According to HSE06 on r²SCAN geometries, an In atom (bonded to 5 O and 1 H; to 6 O without the defect; 2.37 Å from the defect) at an O vacancy holding one H (charge +1; as H on metal; the missing O was bonded to 3 In and 1 Ga; nearest metals Ga at 1.9 Å, In at 2.2 Å, In at 2.4 Å, In at 2.6 Å and Ga at 3.6 Å) in a-InGaZnO$_{4}$ (remark: such values missed their lab check, which had only other elements; a learned potential made the glass) has a ¹¹⁵In nuclear quadrupole coupling constant (C_Q) of 302 MHz.